Calculated properties

W0.5Mo0.5Te2/HfS2 van der Waals heterostructure by r2SCAN+rVV10 (remark: unreliable, as it has next to no gap) => interface binding energy 15.8 meV Å⁻², interlayer spacing 3.60 Å, interfacial dipole -0.161 eV